formula & space group & case & functional & remark & result \\
\hline
Ge3Bi2Te6 & Cm & Se-on-Te substitution (Se_Te) (site 4 of 6), 1 in 18 & DFT (r2SCAN) & - & density of states within about 0.4 eV of the Fermi level 0.192 states/eV per atom \\
(010) MnAl2 surface & Fddd & 5.9 Å film & DFT-LDA & - & work function 4.69 eV \\
TiNb2Ni3Cu3Al3 & Imm2 & - & hybrid DFT (HSE06) & - & density of states within about 0.4 eV of the Fermi level 0.288 states/eV per atom; energy of mixing from TiNiCuAl and NbNiCuAl in the F-43m structure -17.83 meV/atom \\
Ag5Al7 & P2/m & - & DFT-LDA & - & density of states within about 0.4 eV of the Fermi level 0.335 states/eV per atom \\
Sr10Si10O & C2/m & Ba-on-Sr substitution (Ba_Sr) (14-fold site), 1 in 20 & hybrid DFT (HSE06) & - & density of states within about 0.4 eV of the Fermi level 0.237 states/eV per atom \\
tetragonal spinel GeCu2O4 & - & Cr-on-Cu substitution (Cr_Cu), 1 in 8 & DFT (r2SCAN) & doubtful: the moment doesn't fit the electron count, so bands are partly filled on this k-mesh & net spin moment of the cell 2.395 μB; largest spin moment on one atom 2.558 μB \\
Mg3NiO4 & Cmmm & neutral Ni vacancy, 32-atom cell & r²SCAN+rVV10 & - & net spin moment of the cell 4 μB; largest spin moment on one atom 1.379 μB \\
Ca2Ni2Ge & C2/c & - & DFT (r2SCAN) & - & density of states within about 0.2 eV of the Fermi level 0.520 states/eV per atom \\
ZrNi2Si2 & I4/mmm & vanadium-on-Zr substitution, 1 in 5 & hybrid DFT (HSE06) & - & density of states within about 0.4 eV of the Fermi level 0.368 states/eV per atom; spin polarisation near the Fermi level 2.80 %; net spin moment of the cell 1.099 μB; largest spin moment on one atom 2.375 μB \\
Pd3In & Pmmn & - & PET-OMat-S (machine-learned potential) & without LO-TO splitting & highest zone-center phonon 190 cm-1 \\
MgFe2O4 & P2/m & Ti-on-Fe substitution (Ti_Fe), 1 in 8 & DFT (r2SCAN) & - & substitution energy -4.06 eV \\
(110) MgZrZn2 surface & Fm-3m & 16.1 Å film & hybrid DFT (HSE06) & - & density of states within about 0.2 eV of the Fermi level 0.319 states/eV per atom \\
(110) YScIrNi surface & F-43m & 11.6 Å film & DFT (PBEsol) & - & surface energy 1.41 J/m2 \\
Cu2O3 & Fdd2 & - & r²SCAN+D3(BJ) & doubtful: it relaxed to a cell whose proportions differ from the given one's by over 8% & electron effective mass 1.08 m_e \\
A15 Cr & - & substitutional Co (Co_Cr) (12-fold site), 1 in 32 & hybrid DFT (HSE06) & - & substitution energy 0.97 eV \\
(100) Ni5Zn2As surface & I4/mmm & 9.0 Å film & hybrid DFT (HSE06) & - & work function 4.56 eV \\